Computed values

crystal & symmetry & case & theory & remark & result \\
\hline
RuSi & Pm-3m, No. 221 & hydrogen trapped by the silicon vacancy, H next to 2 Ru and 2 Si, including the vacancy's formation, H taken from H2 gas, removed Si referred to the pure element & r²SCAN+rVV10 on rescaled r²SCAN geometries & not checked against measurements & solution energy E_sol excluding zero-point energy 1.01 eV; energy of dissolution (r2SCAN ZPVE included) 1.04 eV \\
free pair of neutral potassium and vanadium atoms & - & lowest electronic state found, relative to the separate atoms & scalar-relativistic MP2 & not checked against measurements & pair interaction energy at an interatomic distance of 1.2 Å 34.83 eV; pair interaction energy at an interatomic distance of 1.3 Å 23.39 eV; pair interaction energy at an interatomic distance of 1.4 Å 16.09 eV; pair interaction energy at an interatomic distance of 1.5 Å 10.88 eV; pair interaction energy at an interatomic distance of 1.6 Å 7.349 eV; pair interaction energy at an interatomic distance of 1.8 Å 3.679 eV \\
an isolated pair of neutral I and Xe atoms & - & lowest electronic state found, relative to the separate atoms & scalar-relativistic CCSD(T) & not checked against measurements & pair interaction energy at an interatomic distance of 0.8 Å 822.9 eV; pair interaction energy at an interatomic distance of 0.9 Å 531.3 eV; pair interaction energy at an interatomic distance of 1 Å 348.8 eV; pair interaction energy at an interatomic distance of 1.1 Å 236.3 eV; pair interaction energy at an interatomic distance of 1.2 Å 164.4 eV; pair interaction energy at an interatomic distance of 1.3 Å 116.6 eV \\
antiparallel bilayer of HfS2 on ZrS2 in AbC CbA stacking & - & sites lettered from the bottom, anions in capitals, strained to a common lattice & HSE06-D3(BJ) on r²SCAN+rVV10 geometries & not checked against measurements & out-of-plane potential difference (top minus bottom, in vacuum) 22.9 mV \\
NiSi & Pnma & He trapped at a vacancy of Ni & r²SCAN+rVV10 on rescaled r²SCAN geometries & not checked against measurements & log₁₀ c_v for 50% He trapping at 100 °C (c_v in vacancies per host atom) -24.5; log₁₀ c_v for 50% He trapping at 400 °C (c_v in vacancies per host atom) -13.8; log₁₀ c_v for 50% He trapping at 800 °C (c_v in vacancies per host atom) -8.8 \\
zinc-blende SiGe & F-43m & interstitial C, an ordered alloy, charge -1, spin 1/2, about Cs symmetry, nucleus: C with 2 Si at 1.78 Å and 1 Ge at 1.88 Å, part of the defect, 1.88 Å from the atom with the most spin & HSE06 & rough, as it's sensitive to the k-mesh & isotropic HFCC for ¹³C 2.72 MHz; dipolar ¹³C hyperfine coupling constant T (A∥ = a_iso + 2T) 2.44 MHz \\
Al2O3 on In0.5Ga0.5As(001) with As termination & - & Al atom (bonded to 5 O at 1.76 to 2.17 Å; 5.2 Å into the amorphous Al2O3 from the interface) in a stack & PBEsol ΔSCF on HSE06 geometries & atoms' shifts narrowly missed their lab check; one small model of the interface; the alloy is an ordered stand-in; the frozen core made Al's shifts 12% off in test molecules & Al 2p chemical shift from the average binding energy in the bulk-like region of the amorphous Al2O3 -0.02 eV; initial-state shift ΔE_B of the Al 2p level relative to its mean in the interior of the amorphous Al2O3 -0.06 eV; total minus initial-state Al 2p core-level shift (both relative to the mean line inside the amorphous Al2O3) 0.04 eV \\
amorphous GeO2 & - & reaction Ge-O + H2 → Ge-H + H-O of one molecule with one Ge-O bond, lowest found in a search over such bonds & r²SCAN on r²SCAN+rVV10 geometries & barely checked against measurements; a learned potential made the glass; probably about 0.2 eV too low, to judge by coupled cluster on molecules; reducing the cations instead may be far more favourable & relative TS energy ΔE_TS (w.r.t. the gas-phase reactant and guest-free glass) 1.41 eV \\
m-HfO2 & - & Si on the Hf site neighboring an interstitial N atom, charge +3, C1 symmetry & RPBE at r²SCAN's lattice & - & ⟨d(N–O)⟩ over 2 O neighbors of the defect N 1.382 Å; ⟨d(Si–O)⟩ over 3 O neighbors of the defect Si 1.741 Å \\
amorphous In-Zn oxide (In:Zn = 1:3) & - & O atom (bonded to 1 In and 3 Zn; 3.39 Å from the defect) at an O vacancy holding one H (charge -1; as H on metal; the missing O was bonded to 1 In and 3 Zn; nearest metals Zn at 2.0 Å, Zn at 2.1 Å, Zn at 2.4 Å, In at 2.5 Å and Zn at 3.1 Å) & r2SCAN & such values missed their lab check; a learned potential made the glass; it may ionize in a larger cell; metals trap two of the electrons, and in HSE06 such forms are almost never as stable as charge +1; includes a lasting rearrangement of the glass & C_Q(¹⁷O) 2.26 MHz; EFG asymmetry parameter η 0.04 \\
the reaction Ni(acac)* → Ni* + acac* on Al/Ni-terminated NiAl(110) precovered with 6.4 O per nm² & - & 0.94 nm² cell, acac: acetylacetonate & RPBE//rev-vdW-DF2 & the surface itself rearranges; the saddle has no imaginary mode on a rigid slab; the search may have missed a lower arrangement of the layer & activation energy (E_a) relative to the adsorbed reactant state 1.24 eV \\
gaseous AsH(SiH3) & - & name: hydrido(silyl)arsenic & ωB97M-V without VV10//ωB97X-D3(BJ) & not checked against measurements & isotropic static electronic polarizability 9.53 Å³ \\
a-InGaZnO (In:Ga:Zn = 1:1:2) & - & In atom (bonded to 5 O at 2.06 to 2.27 Å), defect-free, quenched sample 2 & r²SCAN with semicore states & such values missed their lab check, which had only other elements; a learned potential made the glass & quadrupole coupling constant C_Q of ¹¹⁵In -176 MHz \\
W native oxide, modeled as a-WO3 with 4.1 OH/nm² & - & reaction C4H9S* + H2O → BuSH + OH* at a full inhibitor layer of butanethiol (bound by BuSH + OH* → C4H9S* + H2O; 4.1 per nm²), 1.46 nm² cell, gas at 10 Pa & transition-state theory on optB88-vdW//r²SCAN+rVV10 & r2SCAN+rVV10 missed its lab check on layers' densities and losses; an approximate top, which may be no true saddle; one patch of a glass that a learned potential made; with estimated vibrations & Arrhenius activation energy for reaction from the adsorbed state (250 °C) 1.51 eV; log10[k(250 °C)/s⁻¹] for the adsorbed precursor state reacting -1.0; log10 k_r (reverse reaction, k_r in s⁻¹) at 250 °C -2.5; log10 of the fraction of impinging molecules that react at 250 °C -11.5 \\
stack of two α-In2Se3-type Ga2Se3 quintuple layers in the AbBcA BaCcB configuration with their tetrahedrally coordinated sides at the outer surfaces & - & sites lettered from the bottom, anions in capitals & optB86b-vdW & not checked against measurements; sensitive to the choice of valence shells & van der Waals gap (distance between facing atomic planes) 3.104 Å \\
the gas-phase dissociation MoH2⁺ (rearranged) → MoH⁺ + H & - & - & ωB97M-V//ωB97X-D3(BJ) & not checked against measurements & dissociation energy at 0 K 2.93 eV \\